When Cs2Co3Ga13 (space group Pmma) is calculated with r2SCAN+rVV10, the volume is 19.2 Å³/atom.

When the (103) surface of Nb5Si3 (space group I4/mcm) is calculated with r²SCAN, the surface energy is 2.70 J/m2.

When monoclinic GeO(SO$_{4}$) (space group C2/c) is calculated with HSE06 with spin-orbit coupling where it matters, over all directions, the mean electron mass is 0.67 m_e.

When AlNbO3 (space group P-6m2) is calculated with r²SCAN, the bulk modulus is 248 GPa.

We ran RPBE on orthorhombic ZrNb$_{7}$In$_{20}$(113) (space group Pmm2) (remark: on the first side of (113), next to In and Nb) and found that its barrier to splitting gaseous N2 in RPBE is 1.18 eV, its barrier to splitting adsorbed N2 in RPBE is 1.68 eV, its transition-state energy for splitting N2 in RPBE is 1.18 eV and its energy of N2's fragments side by side in RPBE is -0.43 eV.

When Ca6Cu5AgBiP5 (space group P-62m) is calculated with r²SCAN, the net moment is 0.00 μB/atom.

When cubic Ba$_{4}$Pt$_{6}$O$_{19}$(110) (space group I23) is calculated with r²SCAN, the surface energy is 1.26 J/m2.

We ran the study of adsorption in HSE06+D4 (starting from r2SCAN+rVV10's structures) on monoclinic PdAlGe$_{2}$Ir$_{2}$Te$_{3}$(100) (space group P2$_{1}$/c) (slab: large) and found that its adsorption energy of CO by HSE06+D4 is -0.74 eV.

We ran r²SCAN on Ag15MoI2F12 (space group C2/m) and found that its volume is 16.8 Å³/atom.

We ran r²SCAN on tetragonal Bi$_{9}$VO$_{16}$ (space group P4/n) and found that its density is 8.57 g/cm³, its energy above competing phases is 7 meV/atom and its cohesive energy is 4.20 eV/atom.

We ran r²SCAN on orthorhombic yttrium disilicide (space group Cmcm) and found that its net moment is 0.00 μB/atom.

When rhombohedral Mg$_{2}$Fe$_{3}$RhO$_{8}$ (space group R$\bar{3}$m) is calculated with r2SCAN+U, the density is 4.87 g/cm³ and the energy above competing phases is 22 meV/atom.